DFT results

crystal; case; method; remark; result; expt.
ZnO(000-1)/NbB2 interface; -; DFT (r2SCAN); -; interface energy -0.47 J/m²; -
4H-SiC(000-1)/La2Ni3 interface; -; DFT (r2SCAN); -; interface energy 0.94 J/m²; -
AlGaSb2(001)/Mg2Er interface; -; r2SCAN with HSE06 band edges; "this method failed its lab check; 4f levels left out"; "electron barrier 0.40 eV; hole barrier 0.45 eV"; -
film of ScNbO4(010) on MgCN2(01-12); -; r2SCAN+rVV10 with HSE06 band edges; -; "valence offset (film less substrate) -1.54 eV; conduction offset (film less substrate) -1.43 eV"; -
film of GaSb(110) on GeF2(011); -; r2SCAN+rVV10 with HSE06 band edges; -; "valence offset (film less substrate) 2.69 eV; conduction offset (film less substrate) -1.84 eV"; -
film of NaMgF3(001) on LiTaO3(11-20); -; r2SCAN+rVV10 with HSE06 band edges; -; "valence offset (film less substrate) -2.47 eV; conduction offset (film less substrate) 1.89 eV"; -
substitutional Pd on the Mo site at the MoSi2(110)/Si(001) interface; 0.56 x 10^14 cm^-2; DFT (r2SCAN); "another sort of site lies lower; a nearly equal site gives another shift; an idealized interface; this method failed its lab check"; "segregation energy (from the interior of MoSi2) -1.44 eV; shift of the electron barrier (doped less clean) 0.01 eV"; -
ZnO(0001)/Cu interface; -; r2SCAN with HSE06 band edges; this method failed its lab check; "electron barrier 0.14 eV; hole barrier 2.36 eV"; Cu on ZnO: Schottky barrier for electrons = 0.45 eV (nonpolar face, vacuum-cleaved, I-V)